{"compound": "alpha-copper(I) tetrachloroaluminate", "method": "DFT (r2SCAN)", "depth of the in-gap state of the self-trapped hole [eV]": 0.68, "hole self-trapping energy [eV]": 0.26}
{"compound": "β-eucryptite (LiAlSiO4)", "space_group": "P6422, No. 181", "method": "DFT (r2SCAN)", "depth of the in-gap state of the self-trapped hole [eV]": 2.58, "hole self-trapping energy [eV]": 0.90, "O-centered hole polaron level depth [eV]": 2.58}
{"compound": "Li2CuPO4", "space_group": "Pmn21, No. 31", "method": "DFT (r2SCAN)", "depth of the in-gap state of the self-trapped hole [eV]": 1.64, "hole self-trapping energy [eV]": 0.77}
{"compound": "LiAlSn2F12", "space_group": "P-1, No. 2", "method": "DFT (r2SCAN)", "depth of the in-gap state of the self-trapped hole [eV]": 4.50, "hole self-trapping energy [eV]": 1.70}
{"compound": "gamma-sodium metaaluminate", "method": "DFT (r2SCAN)", "depth of the in-gap state of the self-trapped hole [eV]": 1.97, "hole self-trapping energy [eV]": 0.66}
{"compound": "silicon dioxide (SiO2)", "space_group": "P212121, No. 19", "method": "DFT (r2SCAN)", "depth of the in-gap state of the self-trapped hole [eV]": 2.16, "hole self-trapping energy [eV]": 0.72}
{"compound": "Na6(BO4)(BO3)", "space_group": "P21", "method": "DFT (r2SCAN)", "depth of the in-gap state of the self-trapped hole [eV]": 3.26, "hole self-trapping energy [eV]": 1.49}
{"compound": "Rb4Hf2B7N7F12", "space_group": "P1, No. 1", "method": "DFT (r2SCAN)", "depth of the in-gap state of the self-trapped hole [eV]": 2.82, "hole self-trapping energy [eV]": 0.25}
{"compound": "CaSi2B2O8", "space_group": "P-1, No. 2", "method": "DFT (r2SCAN)", "depth of the in-gap state of the self-trapped hole [eV]": 2.70, "hole self-trapping energy [eV]": 0.90}
{"compound": "Lu2W3O12", "space_group": "Pbcn", "method": "DFT (r2SCAN)", "depth of the in-gap state of the self-trapped hole [eV]": 1.61, "hole self-trapping energy [eV]": 0.62, "O-centered hole polaron level depth [eV]": 1.61}
{"compound": "MgZnO2", "space_group": "Pna21, No. 33", "method": "DFT (r2SCAN)", "depth of the in-gap state of the self-trapped hole [eV]": 0.76, "hole self-trapping energy [eV]": 0.22}
{"compound": "Na12V4O15(O2)", "space_group": "P1, No. 1", "method": "DFT (r2SCAN)", "depth of the in-gap state of the self-trapped hole [eV]": 2.79, "hole self-trapping energy [eV]": 1.43}
{"compound": "Cu2Nb8O21", "space_group": "C2/m", "method": "DFT (r2SCAN)", "depth of the in-gap state of the self-trapped hole [eV]": 0.50, "hole self-trapping energy [eV]": 0.22}
{"compound": "Rb17Na6InAl8F48", "space_group": "R3m, No. 160", "method": "DFT (r2SCAN)", "depth of the in-gap state of the self-trapped hole [eV]": 4.38, "hole self-trapping energy [eV]": 2.15}
{"compound": "S4O11", "space_group": "P21, No. 4", "method": "r²SCAN+rVV10", "depth of the in-gap state of the self-trapped hole [eV]": 2.97, "hole self-trapping energy [eV]": 1.15}
{"compound": "copper(I) phosphate (Cu3PO4)", "space_group": "P-3m1, No. 164", "method": "DFT (r2SCAN)", "depth of the in-gap state of the self-trapped hole [eV]": 1.14, "hole self-trapping energy [eV]": 0.50}
{"compound": "GaCl2F", "space_group": "P-1, No. 2", "method": "r²SCAN+rVV10", "depth of the in-gap state of the self-trapped hole [eV]": 2.03, "hole self-trapping energy [eV]": 0.71}
{"compound": "Ca4Bi6O13", "space_group": "Amm2, No. 38", "method": "DFT (r2SCAN)", "depth of the in-gap state of the self-trapped hole [eV]": 1.22, "hole self-trapping energy [eV]": 0.39}
{"compound": "CsGa4O(OH)3F8", "space_group": "P1, No. 1", "method": "DFT (r2SCAN)", "depth of the in-gap state of the self-trapped hole [eV]": 3.74, "hole self-trapping energy [eV]": 1.86}
{"compound": "K4P2O6·4H2O", "space_group": "Cc, No. 9", "method": "DFT (r2SCAN)", "depth of the in-gap state of the self-trapped hole [eV]": 2.78, "hole self-trapping energy [eV]": 1.23}
{"compound": "CaAl2ThO6", "space_group": "P21/m, No. 11", "method": "DFT (r2SCAN)", "depth of the in-gap state of the self-trapped hole [eV]": 1.35, "hole self-trapping energy [eV]": 0.43}
{"compound": "SrCa(O2)2", "space_group": "C2, No. 5", "method": "DFT (r2SCAN)", "depth of the in-gap state of the self-trapped hole [eV]": 2.34, "hole self-trapping energy [eV]": 0.98}
{"compound": "Ca8Ga12O25(O2)", "space_group": "Amm2", "method": "DFT (r2SCAN)", "depth of the in-gap state of the self-trapped hole [eV]": 2.84, "hole self-trapping energy [eV]": 1.40, "O-centered hole polaron level depth [eV]": 2.84}
{"compound": "K2Zn(SO4)2·6H2O Tutton salt", "method": "DFT (r2SCAN)", "depth of the in-gap state of the self-trapped hole [eV]": 3.28, "hole self-trapping energy [eV]": 1.37}
{"compound": "Na17Li3H2(CH3)2(CN2)8", "space_group": "P1, No. 1", "method": "r²SCAN+rVV10", "depth of the in-gap state of the self-trapped hole [eV]": 3.10, "hole self-trapping energy [eV]": 1.67}